| Crystal | Space group | Case | Method | Remark | Result |
|---|---|---|---|---|---|
| CoSi2 | No. 225 | fluorite-type structure, in uniaxial strain normal to (100), lateral lattice held | PBEsol | - | tensile stress (true) at 18% extension 26.9 GPa; tensile stress (true) at 21% extension 29.3 GPa; tensile stress (true) at 24% extension 31.1 GPa |
| dissociation of adsorbed Ir(cyclo[CCHCHCHCH])(CO)2 into Ir(CO)2* and cyclo[CCHCHCHCH]* on Ir(211) | - | - | RPBE//rev-vdW-DF2 | this method puts whole depositions too far uphill | reaction energy at infinite separation of the adsorbed species 0.27 eV |
| one Ga atom on a free-standing pristine MoSe2 monolayer with the trigonal prismatic 1H structure | - | at the saddle point for penetration through the sheet | r2SCAN+rVV10 | - | sheet deformation energy 5.43 eV |
| amorphous GaZnO_x (Ga/Zn = 2/1) | - | O atom (neighbours Ga at 1.86 Å (which has 4 O), Zn at 1.95 Å (5 O), Ga at 2.03 Å (4 O), Ga at 2.09 Å (5 O); 3.92 Å from the defect) at an O vacancy holding two H (charge 0; as two H on metals; the missing O was bonded to 3 Ga; nearest metals Ga at 1.9 Å, Ga at 2.0 Å, Ga at 2.4 Å, Ga at 3.3 Å and Ga at 3.4 Å) | HSE06 on r2SCAN geometries | such values missed their lab check; a learned potential made the glass; the sign means little, as η is near 1 | ¹⁷O quadrupole coupling C_Q (eQV_zz/h) -2.30 MHz; η (EFG) 0.92 |
| tetragonal (P42/nmc) HfO2 with Y on 3.12% of the cation sites, Sc on 3.12% of the cation sites and compensating vacancies on 1.56% of the O sites | - | stress-free, one quasi-random Hf30YScO63 cell | r2SCAN+rVV10 | the tetragonal cell is distorted, and is tetragonal only on average | mean Z* of Y 3.95 e; mean Z* of Hf 5.21 e; mean Z* of Sc 3.83 e; mean Z* of O -2.60 e |
| clean W(110) | - | reaction [C3H8N]* + Hf(NMe2)4 → NMe2* + [C3H8N]Hf(NMe2)3* (Hf(NMe2)4 = tetrakis(dimethylamido)hafnium) at a full inhibitor layer of trimethylamine (bound by NMe3 → C3H8N* + ½ H2; 3.4 per nm²), slab cell with a surface area of 1.48 nm² | rev-vdW-DF2//r2SCAN+rVV10 | not checked against measurements; a structure isn't fully relaxed; from a constrained structure, not a true saddle | transition-state energy relative to the separated reactants 2.08 eV; barrier height measured from the adsorbed state 2.69 eV |
| the gas-phase dissociation SbH2(SiH3)⁻ → SbH2⁻ + SiH3 | - | - | ωB97M-V//ωB97X-D3(BJ) | not checked against measurements; the ion is at best metastable | fragmentation energy at 0 K 1.01 eV |
| OH-terminated a-WO3 (4.1 OH/nm²) as a model for tungsten native oxide | - | reaction C2H3O2* + H2O → AcOH + OH* at a full inhibitor layer of acetic acid (bound by AcOH + OH* → C2H3O2* + H2O; 3.4 per nm²), slab cell with a surface area of 1.46 nm² | rev-vdW-DF2//r2SCAN+rVV10 | r2SCAN+rVV10 missed its lab check on layers' densities and losses; a higher saddle may lie on the way; one patch of a glass that a learned potential made | transition-state energy relative to the separated reactants 0.95 eV |
| AbC/AcB structure of antiparallel (AP) bilayer ZrSe2 | - | biaxially strained by -4%, stacking written from the bottom layer up, anion sites capitalized | optB86b-vdW | not checked against measurements; rough, as the gap is nearly or fully closed | VBM relative to the vacuum level above -5.235 eV; vacuum-aligned CBM (top-side vacuum reference) -5.444 eV |
| (2×1)-reconstructed Si(100) carrying one H on every dimer atom | - | etch step (*Si)SiCl3 + Cl(g) → *Si• + SiCl4(g) (Cl• breaking the last Si-Si back bond; once the site has reacted with 2 HCl), A = 1.18 nm² per surface cell | r2SCAN+rVV10 | its electronic state is in doubt; the saddle covers only a later part of the step; without the halogen atom's spin-orbit coupling | zero-point energy correction to the transition-state energy, relative to the separated reactants 0.00 eV |
| antipolar orthorhombic (Pbca) ZrO2 with Gd on 6.25% of the cation sites and compensating vacancies on 1.56% of the O sites | - | clamped to the polar phase's (001) plane at -2% biaxial strain, in its own lowest orientation, one quasi-random Zr30Gd2O63 cell | r2SCAN+rVV10 | not checked against measurements | film energy relative to the polar orthorhombic phase (Pca2_1) film -39.4 meV per formula unit |
| polar orthorhombic (Pca21) ZrO2 with Ta on 12.5% of the cation sites and N on 6.25% of the anion sites | - | relaxed lattice parameters and positions (zero stress), one Zr28Ta4O60N4 SQS, no configurational averaging | r2SCAN+rVV10 | - | effective coordination number around Ta 6.5; mean Ta bond length 2.065 Å; effective coordination number around Zr 6.7; mean Zr bond length 2.148 Å; effective coordination number around O 3.3; mean O bond length 2.136 Å |
| 4H-SiC | No. 186 | carbon divacancy, 4H polytype, charge +1, spin 1/2, on the hexagonal site of C and the quasi-cubic site of C, about Cs symmetry, nucleus: Si with 4 C at 1.88 to 1.90 Å, 3.05 Å from the atom with the most spin, mean of 2 alike | DD-PBE0 on HSE06 geometries | - | site spin magnetisation (Voronoi-cell integration) 0.015 electrons |
| hydroxylated bixbyite In2O3(111) (3.4 bridging OH nm⁻²) | - | reaction O-H* + ZnMe2 → O-ZnMe* + CH4 (first ligand exchange), lateral cell area of 1.78 nm² | r2SCAN+rVV10 | not checked against measurements | adsorption energy before reaction (negative if bound) -1.06 eV; reaction energy after desorption of the gaseous product, relative to the separated reactants -0.79 eV; ΔE_rxn from the separated reactants to the separated products, at the most favourable site found -1.44 eV; reaction energy from separated reactants to adsorbed products, before desorption -1.08 eV; desorption energy of the gaseous product 0.28 eV |
| fivefold-coordinated site on the α-AlF3 (01-12) surface | - | reaction Al(acnac)* + 2 F* → Al vacancy + AlF2(acnac)(g) (acnac = 4-iminopent-2-en-2-olate) at a top Al atom (originally bonded to 5 F), A = 1.92 nm² per surface cell | HSE06-D3(BJ)//r2SCAN+rVV10 | not checked against measurements | desorption energy of the volatile etch product 5.14 eV |
| InP(110) at zero adsorbate coverage | - | etch step *InF + F2(g) → *InF-F + F (on 1 P) (F2 splitting its F-F bond; once the site has reacted with 1 F2), A = 1.47 nm² per surface cell | r2SCAN+rVV10 | not checked against measurements | adsorption energy before reaction (negative if bound) -0.24 eV; energy of the product relative to the separated reactants -6.00 eV |
| the gas-phase ion-pair formation e⁻ + FeH(CO) → FeH⁻ + CO⁺ + e⁻ | - | - | r2SCAN-D4//ωB97X-D3(BJ) | not checked against measurements | thermochemical threshold at 0 K 14.88 eV |
| isolated neutral Zr–Xe atom pair | - | different orbitals for different spins, lowest state found | scalar-relativistic r2SCAN | - | Nα − Nβ at R = 0.35 Å 2; Nα − Nβ at R = 0.4 Å 2; Nα − Nβ at R = 0.45 Å 2; Nα − Nβ at R = 0.5 Å 6; Nα − Nβ at R = 0.7 Å 0.00; Nα − Nβ at R = 0.8 Å 0.00 |
| slab of orthorhombic Hf0.5Zr0.5O2 between the (001) faces of two tungsten electrodes, with a further 6.0 O atoms per square nanometre | - | model's 5 O atoms bonded to two W and two Zr in the orthorhombic Hf0.5Zr0.5O2 in a stack | PBEsol on r2SCAN geometries | atoms' shifts narrowly missed their lab check; one small model of the interface; the stack has a lower, rebuilt form; the shift's zero is unsure by a few tenths of an eV | mean initial-state O 1s binding-energy shift (relative to the mean line 3 to 5.5 Å from the metal in the orthorhombic Hf0.5Zr0.5O2) 0.55 eV; lowest initial-state O 1s binding-energy shift (relative to the mean line 3 to 5.5 Å from the metal in the orthorhombic Hf0.5Zr0.5O2) -0.04 eV; highest initial-state O 1s binding-energy shift (relative to the mean line 3 to 5.5 Å from the metal in the orthorhombic Hf0.5Zr0.5O2) 0.92 eV |
| gas-phase reaction BH2(OSiMe3) → BH + SiMe3(OH) | - | - | transition-state theory on r2SCAN-D4//PBE0-D3(BJ) | not checked against measurements; the saddle lies below the separated products; the program warned about an electronic state | lg(k∞/s⁻¹) at T = 200 °C -38.9; lg(k∞/s⁻¹) at T = 300 °C -29.0; lg(k∞/s⁻¹) at T = 400 °C -22.1 |
| InGaZnO4 | No. 10 | gallium on the zinc site complexed with nitrogen incorporated on the oxygen sublattice, Ga/Zn order: rows, net charge: +1, spin: 1/2, site: O, neighbors: 2 Ga + 2 Zn (avg. 2.03 Å), symmetry: ~Cs | r2SCAN on HSE06 geometries | - | total spin-up minus spin-down population of the Ga atoms -0.03 electrons; total spin-up minus spin-down population of the In atoms 0.00 electrons; total spin-up minus spin-down population of the N atoms 0.82 electrons; total spin-up minus spin-down population of the O atoms 0.18 electrons; total spin-up minus spin-down population of the Zn atoms 0.02 electrons |
| vtms adsorbed on Cu(111) | - | vtms: vinyltrimethylsilane, SiC5H12 | optB88-vdW//rev-vdW-DF2 | the same calculation in rev-vdW-DF2 missed its lab check | Ead (negative = bound) -0.66 eV; formation energy w.r.t. CH4(g) + SiH4(g) + H2(g) 2.42 eV |
| wurtzite AlN with Ca on 16.7% of the cation sites and Ti on 16.7% of the cation sites | - | stress-free, one quasi-random Al32Ca8Ti8N48 cell | HSE06 | the same calculation in r2SCAN+rVV10 missed its lab check | squared thickness-mode coupling factor k_t² 5.7 % |
| reaction 1/2 [RhCl(PF3)2]2(g) + 1/6 B2H6(g) → Rh(s) + 1/3 BCl3(g) + 2 PF3(g) + 1/2 H2(g) | - | - | ωB97M-V with measured sublimation enthalpies | this method missed its lab check | reaction enthalpy at 298 K 0.09 eV |